## the reaction MoO2Cl2(g) + 3/8 (CH3)2NNH2(g) → Mo(s) + 3/4 CO2(g) + 3/8 N2(g) + 2 HCl(g) + 1/2 H2O(g)
r2SCAN+rVV10//rev-vdW-DF2 results
remark: this method missed its lab check, putting depositions too far uphill
ΔE$_{elec}$ of reaction: 1.40 eV
Gibbs free energy of reaction at 200 °C and 1 bar partial pressure of each gas: -0.20 eV
Gibbs free energy of reaction at 300 °C and 1 bar partial pressure of each gas: -0.49 eV
Gibbs free energy of reaction at 400 °C and 1 bar partial pressure of each gas: -0.78 eV

## hexagonal La2O3 (space group P-3m1), Ni on La's site
hybrid DFT (HSE06) results
d$_{min}$(Ni–O), q = -1: 2.00 Å
off-center distance of the Ni dopant, charge state -1: 0.73 Å
d$_{min}$(Ni–O), q = -2: 1.94 Å
off-center distance of the Ni dopant, charge state -2: 1.18 Å
d$_{min}$(Ni–O), q = -3: 1.86 Å
off-center distance of the Ni dopant, charge state -3: 1.30 Å

## AlN(10-10), with one NH2 on each top Al and one H on each top N, band of the antisymmetric Hf-N stretch of N bonded to two C and Hf (mixed with the rock of CH3 bonded to N; one mode per cell) at the reacting site after the step N-H* + Hf(NMe2)4 → N-Hf(NMe2)3* + HNMe2, 0.9 nm² cell
DFT-PBEsol results
remark: the product may have lower forms; less sure, as it couples to atoms that were held
harmonic wavenumber: 503 cm^-1

## gaseous GeMe2Et, name: ethyldimethylgermanium
ωB97M-V without VV10//ωB97X-D3(BJ) results
net dipole moment: 0.55 D

## solid Pb(Me)4, molecular crystal, space group Pa-3, 8 formula units per primitive cell
rev-vdW-DF2 results
remark: the crystal has an imaginary mode
density ρ: 2.565 g/cm³
lattice constant: 11.145 Å

## atomic Cl adsorbed on chlorinated rutile TiO2(110), with 2.6 terminal Cl and 2.6 bridging Cl per nm², surface concentration 0.87E14 cm-2
HSE06-D3//r2SCAN+rVV10 results
remark: not checked against measurements; depends on the slab's thickness; a bond of the surface opens
electronic adsorption energy ΔE$_{ads}$, exothermic negative: -1.22 eV
E$_{ad}$ referenced to 0.5 Cl$_2$: 0.10 eV

## β-trisilicon tetranitride (space group #176), Li at an interstitial site (Li$_\text{i}$)
r2SCAN with HSE06 band edges results
remark: a lower state may be missing; a further charge may be stable
highest stable charge q: 1 e
lowest thermodynamically stable charge state: 0.00 e

## CH3CH2CH2CH3 adsorbed on Ru(10-11)
r2SCAN+rVV10//rev-vdW-DF2 results
remark: the same calculation in rev-vdW-DF2 missed its lab check
adsorbate binding energy (negative = attractive): -0.78 eV
reaction energy of formation from gaseous CH$_4$ and gaseous H$_2$: 1.43 eV

## Ta(CH$_3$NCH$_2$) adsorbed on the nitrogen-terminated (10-11) face of epsilon-phase TaN
rev-vdW-DF2 results
adsorbate net charge from Bader charge analysis: 0.62 e
adsorption-induced work function change at a coverage of one adsorbate per 1.12 nm²: -0.50 eV
highest harmonic vibrational frequency of the adsorbate: 3010 cm^-1

## amorphous SiO$_2$ with a surface OH density of 4.1 nm⁻², Si atom (in ClHSi; bonded to H and Cl, and to 2 O of the surface) of the adsorbed product of the step O-H* + O-SiHCl2* → (O)2SiHCl* + HCl (earlier: SiHCl3 binds at O-H and loses Cl as HCl), areal coverage of 0.69 per square nanometer
PBEsol ΔSCF on r2SCAN+rVV10 geometries results
remark: not checked against measurements; one small patch, and a learned potential made the glass; the surface is metastable, as it has a lower form; the product may have lower forms
Si 2p3/2 BE relative to that of Si coordinated to H and 3 Cl in SiHCl$_3$ vapor: -0.86 eV

## TiN (100), bare, benzaldehyde adsorbed, surface cell area 1.16 nm²
r2SCAN+rVV10 results
μ$_{cell}$(after adsorption) − μ$_{cell}$(before adsorption), positive for the positive end outward: -0.38 e Å
ΔΦ$_{ads}$: 0.57 eV
ZPE correction to E$_{ads}$: -0.03 eV
harmonic ΔS of adsorption at 250 °C and 1 bar: -211 J/(mol K)

## V_O + 2 F near the a-SiO$_2$/a-InGaZnO$_4$ interface, 3.1 Å deep in a-InGaZnO$_4$, measured from interface 2
hybrid DFT (HSE06) results
remark: one site in one model
net spin magnetic moment in charge state 0: 0.00 μ_B

## InAs (F-43m) with Ge on 1.56% of the In sites (2.8×10²⁰ cm⁻³), periodic array of neutral dopants, at the undoped r2SCAN+rVV10 lattice, no spin-orbit coupling
TASK on r2SCAN geometries results
remark: not checked against measurements
Fermi energy referenced to the CBM (RBA, dopant-free host, same electron density): 1.131 eV
rigid-band DOS at E$_F$ of the host at the same n-type carrier concentration: 1.2e+21 per eV per cm³

## zinc blende AlN with Zn on 2.08% of the cation sites and O on 2.08% of the anion sites, stress-free, one quasi-random Al47ZnN47O cell
r2SCAN+rVV10 results
unit-cell volume per cation site: 20.84 Å³

## gas-phase silylation Ir(Me-amd)(CO)2 + SiH4 → Ir(SiH3)(CO)2 + HMe-amd, HMe-amd: N,N'-dimethylacetamidine, Me-amd: N,N'-dimethylacetamidinate
transition-state theory with Eckart tunneling on ωB97M-V//ωB97X-D3(BJ) results
remark: not checked against measurements
common logarithm of the high-pressure limiting rate coefficient in cm³ molecule⁻¹ s⁻¹ at 100 °C: -23.3
common logarithm of the high-pressure limiting rate coefficient in cm³ molecule⁻¹ s⁻¹ at 200 °C: -20.9
common logarithm of the high-pressure limiting rate coefficient in cm³ molecule⁻¹ s⁻¹ at 300 °C: -19.6
common logarithm of the high-pressure limiting rate coefficient in cm³ molecule⁻¹ s⁻¹ at 400 °C: -18.6

## wurtzite AlN with Ga on 12.5% of the cation sites and Gd on 12.5% of the cation sites, stress-free, one quasi-random Al36Ga6Gd6N48 cell, single domain
r2SCAN+rVV10 results
remark: not checked against measurements
second-order elastic constant C11: 322 GPa
second-order elastic constant C12: 135 GPa
second-order elastic constant C13: 116 GPa
second-order elastic constant C33: 313 GPa
second-order elastic constant C44: 92 GPa

## amorphous gallium-zinc oxide (1:5 Ga:Zn), O atom (bonded to 1 Ga and 2 Zn; 2.60 Å from the defect) at an O vacancy holding two H (charge +2; as one H on metal and a hydroxyl; the missing O was bonded to 4 Zn; nearest metals Zn at 2.1 Å, Zn at 2.2 Å, Zn at 2.3 Å, Zn at 2.8 Å and Zn at 3.7 Å)
DFT (r2SCAN) results
remark: not checked against measurements; a learned potential made the glass; without the cell's charged background, about 0.2 eV higher per unit of positive charge; with the core hole its sign may differ
initial-state chemical shift of the O 1s binding energy from its mean in the defect-free film: 0.11 eV
initial-state contribution to the O 1s binding energy shift, referenced to the same atom with no defect present: 0.27 eV

## dissociation of adsorbed CHC(O)CHO into adsorbed CHC(O)CO and H on Cu(111)
r2SCAN+rVV10//rev-vdW-DF2 results
remark: not checked against measurements
Δ$_r$E for separately adsorbed species: 0.55 eV

## 4H-carborundum, Mn on the C site, polytype 4H, Mn relaxed away from the quasi-cubic C position, resembling a vacancy–interstitial pair, defect charge +2, 3 unpaired electrons, phonon scattering by carriers excluded, mean over directions
HSE06 (partly with r2SCAN force constants) + T-matrix and Boltzmann transport results
remark: the same calculation in r2SCAN missed its lab check on dopants that give free carriers; the defect's scattering is probably a little low; leaves out scattering by the defect's spin or reorientation; from a small supercell, whose images affect the defect strongly
κ$_L$ at 300 K with 1 × 10¹⁷ defects/cm³: 468 W m-1 K-1
lattice thermal conductivity at 300 K for a defect concentration of 1 × 10¹⁸ cm⁻³: 438 W m-1 K-1
κ$_L$ at 300 K with 1 × 10¹⁹ defects/cm³: 314 W m-1 K-1
κ$_{ph}$ (T = 300 K, N$_{def}$ = 1 × 10²⁰ cm⁻³): 151 W m-1 K-1

## wurtzite gallium mononitride, Ga-on-N antisite defect (GaN), charge -1, spin 1/2, about Cs symmetry, nucleus: Ga with 4 N at 1.91 to 1.95 Å, 4.94 Å from the atom with the most spin, mean of 2 alike
hybrid DFT (HSE06) results
remark: the isotropic part lacks core polarization
Fermi contact term for ⁶⁹Ga: 32.6 MHz
anisotropic part (A∥ − a$_{iso}$)/2 of the ⁶⁹Ga hyperfine interaction: 2.59 MHz

## Ni adatom on Co(0001), not reacted with the substrate
r2SCAN+rVV10 results
remark: this method missed its lab check
energy gain on adsorption of an isolated atom, E(slab) + E(free atom) − E(adatom/slab): 3.78 eV

## gas-phase reaction HfF3 → HfF2 + F
PBE0-D3(BJ) results
remark: not checked against measurements
bond dissociation enthalpy (BDE) at 298 K: 649.1 kJ/mol
ΔS of reaction at T = 298 K and p = 1 bar: 128 J/(mol K)

## La- and Ta-codoped o-HfO$_2$ (Pca2₁), La at 6.25% and Ta at 6.25% of the cation sublattice, no applied stress, random alloy modelled by one Hf$_{28}$La$_2$Ta$_2$O$_{64}$ SQS, single-domain, axis convention: 1 the longest axis, 3 parallel to P on the fluorite-referenced branch
hybrid DFT (HSE06) results
remark: not checked against measurements
second-order elastic constant C44: 93 GPa
second-order elastic constant C55: 81 GPa
second-order elastic constant C66: 123 GPa

## gaseous ZnH(OiPr)
PBE0-D3(BJ) results
permanent electric dipole moment: 0.97 D
highest occupied molecular orbital eigenvalue, ε$_{HOMO}$: -7.35 eV
calculated energy difference between the LUMO and the HOMO: 6.90 eV
E$_{ZPVE}$: 273.6 kJ/mol
standard entropy S° at 298 K: 349 J/(mol K)
harmonic vibrational frequency of the most intense IR band: 1201 cm^-1

## O vacancy in amorphous In–Ga–Zn–O with a cation ratio In:Ga:Zn of 1:2:1, N = 171 atoms, sample 1, E$_F$ − E$_{CBM}$ = 0, with respect to ½O$_2$
DFT (r2SCAN) results
remark: a learned potential made the glass; not checked against measurements
E$_f$ + E$_m$ (lowest formation energy, long-range migration barrier), q = +2: 3.82 eV

## Si dangling bond (backed by three O) with added SH near the interface of SiO2 on Si(001), 3.1 Å deep in a-SiO$_2$, measured from interface 1
DFT (r2SCAN) results
remark: one site in one model; the site was built around H, so may be tight; a lower structure may be missing; not checked against measurements
dissociation energy into the defect plus a free SH radical (positive if bound), charge 0 conserved: 4.19 eV
binding energy (positive if bound) relative to a free SH radical (Fermi level at the VBM of Si): 4.19 eV
binding energy (positive if bound) relative to a free SH radical (Fermi level at mid-gap of Si): 4.19 eV
binding energy (positive if bound) relative to a free SH radical (Fermi level at the CBM of Si): 4.19 eV

## 5-layer stack of WS2 in AbA BcB CbC AcA CaC stacking, site letters run upward through the stack, cations lowercase and anions uppercase
r2SCAN+rVV10 results
lattice constant set equal to that of the freestanding monolayer: 3.173 Å

## O-deficient site (V_O) with added H close to the a-Al$_2$O$_3$/a-InGa$_3$Zn$_2$O$_8$ interface, 1.2 Å deep in a-Al$_2$O$_3$, measured from interface 1
HISS results
remark: one site in one model; a nearby site is lower; a lower state of another sort isn't counted; includes a wider rearrangement of the stack; a lower structure may be missing; the passivant doesn't stay bonded at the defect; its depth differs with its charge; not checked against measurements
ΔE$_{pass}$ relative to H$_2$ molecules, E$_F$ at mid-gap of a-InGa$_3$Zn$_2$O$_8$ (negative = exothermic): -1.95 eV

## SiH$_3$(NiPr$_2$)/bixbyite-Y$_2$O$_3$(111) (clean surface), undissociated, 0.52 molecules/nm²
r2SCAN+rVV10 results
Q$_{Bader}$(adsorbate), net: 0.00 e
E$_{vac}$(after adsorption) − E$_{vac}$(before adsorption): 0.01 eV

## amorphous InGaZnO$_4$ generated with a cooling rate of 270 K/ps, Ga atom (bonded to 4 O; 3.00 Å from the defect) at interstitial H (charge -1; as H on metal; nearest metals Zn at 1.6 Å, In at 2.1 Å, Ga at 2.3 Å, Ga at 2.9 Å and Ga at 3.0 Å)
DFT (r2SCAN) results
remark: such values missed their lab check; a learned potential made the glass; usually not the lowest form at this charge
⁷¹Ga QCC (C_Q): -21.3 MHz
η$_Q$: 0.55

## rhodium aluminide (RhAl) (space group #221), stoichiometric compound
RPBE + transition-state theory with r2SCAN vibrations results
remark: the same calculation in r2SCAN missed its lab check on diffusion in compounds; a lower path may exist
diffusion activation energy Q of Al for net transport, not tracer diffusion, at 300 °C: 2.70 eV
log10 of the mass-transport (non-tracer) diffusion coefficient of Al in cm²/s at 100 °C: -38.9
log10 of the mass-transport (non-tracer) diffusion coefficient of Al in cm²/s at 300 °C: -26.2
log10 of the mass-transport (non-tracer) diffusion coefficient of Al in cm²/s at 400 °C: -22.6

## gaseous Zr(OMe)⁺, triplet, cation of: methoxozirconium
ωB97X-D3(BJ) results
vibrational zero-point energy: 1.139 eV
smallest harmonic wavenumber: 174 cm^-1
ω$_{max}$ (harmonic): 3192 cm^-1